Calculated properties

According to HISS, substitutional Al on the Ga site near the interface of Al₂O₃ on GaN(0001) (GaN (0001) Ga-face against Al₂O₃, interface 1, 6.1 Å into GaN, site bonded to 4 N) (remark: one site in one model; shallow levels aren't counted) has a q (E_VBM ≤ E_F ≤ E_CBM, GaN) of 0.00 e.
At the DFT (r2SCAN) level, a complex of one nitrogen vacancy and 2 fluorine atoms near the interface of Si₃N₄ on the polar surfaces of GaN (interface 1 (Si₃N₄ on Ga-polar GaN(0001)), 1.4 Å into the GaN) (remark: one site in one model; shallow levels aren't counted; the defect moves or rebonds away from this site; a charge that is stable in HSE06 wasn't tried in r2SCAN) shows a q (E_VBM ≤ E_F ≤ E_CBM, GaN) of 1 e.
At the TASK level, an O vacancy near the interface of HfO2 on GaN(0001) (3.5 Å into the amorphous HfO2 from interface 2, the N face, (000-1), of GaN against HfO2, at a site bonded to 4 Hf) (remark: one site in one model; shallow levels aren't counted; includes a wider rearrangement of the stack; a nearby site is lower; a lower state of another sort isn't counted; a lower structure may be missing) shows a q (E_VBM ≤ E_F ≤ E_CBM, GaN) of 2 e.
At the HISS level, a complex of one oxygen vacancy and 2 fluorine atoms near the interface of SiO₂ on the polar surfaces of GaN (SiO₂/GaN interface #2 (N-polar, (0001̄)), 1.4 Å on the amorphous SiO₂ side) (remark: one site in one model; shallow levels aren't counted) shows a q (E_VBM ≤ E_F ≤ E_CBM, GaN) of 0.00 e.
At the DFT (r2SCAN) level, V_N near the Al₀.₅Ga₀.₅N/GaN(0001) interface, with the Al₀.₅Ga₀.₅N pseudomorphic (in GaN, 0.9 Å from interface 2 (GaN (0001̄), N face, against Al₀.₅Ga₀.₅N), 1 Al + 3 Ga neighbours) (remark: one site in one model; shallow levels aren't counted) shows a q (E_VBM ≤ E_F ≤ E_CBM, GaN) of 1 e.
At the DFT (r2SCAN) level, a Ga dangling bond (backed by three N) with Zn in place of the Ga near the interface of Al2SiO5 on GaN(0001) (interface 1 (Al₂SiO₅ on Ga-polar GaN(0001)), 0.8 Å into the GaN) (remark: one site in one model; shallow levels aren't counted) shows a q (E_VBM ≤ E_F ≤ E_CBM, GaN) of 0.00 e.